Calculated properties

SrBiF5 (Pbcm) by DFT-r2SCAN -> mean Bader basin volume (Sr) 16.1 Å³, mean Bader basin volume (Bi) 19.3 Å³, mean Bader basin volume (F) 14.3 Å³
LaRhAsF (P4/nmm, #129) by DFT-r2SCAN -> mean Bader basin volume (La) 20.0 Å³, mean Bader basin volume (Rh) 17.1 Å³, mean Bader basin volume (As) 21.1 Å³, mean Bader basin volume (F) 13.0 Å³
C18H15Cl6NO5 (P1, #1) by r²SCAN+rVV10 -> mean Bader basin volume (C) 8.7 Å³, mean Bader basin volume (H) 5.4 Å³, mean Bader basin volume (O) 15.9 Å³, mean Bader basin volume (N) 12.8 Å³, mean Bader basin volume (Cl) 29.1 Å³
Rb3Bi2Cl6F3 (P-3m1, #164) by r²SCAN+rVV10 -> mean Bader basin volume (Rb) 29.2 Å³, mean Bader basin volume (Bi) 19.5 Å³, mean Bader basin volume (Cl) 32.2 Å³, mean Bader basin volume (F) 19.2 Å³
ordered Y3PSe0.5S1.5 (C2/m, #12) by DFT-r2SCAN -> mean Bader basin volume (Y) 15.3 Å³, mean Bader basin volume (P) 30.0 Å³, mean Bader basin volume (Se) 30.6 Å³, mean Bader basin volume (S) 28.0 Å³
lithium sulfocyanate (LiSCN) (Pnma, #62) by DFT-r2SCAN -> mean Bader basin volume (Li) 3.7 Å³, mean Bader basin volume (C) 10.4 Å³, mean Bader basin volume (N) 19.7 Å³, mean Bader basin volume (S) 26.6 Å³
Cs2AmBr5 (Pnma) by r²SCAN+rVV10 -> mean Bader basin volume (Cs) 40.2 Å³, mean Bader basin volume (Am) 20.6 Å³, mean Bader basin volume (Br) 41.3 Å³
USnSe3 (P2_1/m, #11) by r²SCAN+rVV10 -> mean Bader basin volume (U) 20.2 Å³, mean Bader basin volume (Sn) 27.3 Å³, mean Bader basin volume (Se) 28.8 Å³